formula  case  theory  closest bonding distance of adsorbate N to surface W [angstrom]
NH2 on W(110) precovered with 0.5 ML O in threefold hollow sites, (2×1) cell  coverage 0.88 per nm², intact  RPBE  2.15